Simulation summary

At the hybrid DFT (HSE06) level, Lu2ZrIn in P4/mmm shows a Debye characteristic temperature from elastic data of 244.9 K.

According to evGW0@r2SCAN, PdTeO3 in P21/m (biaxially strained by -0.5% in the (001) plane) has a calculated energy band gap of 1.89 eV.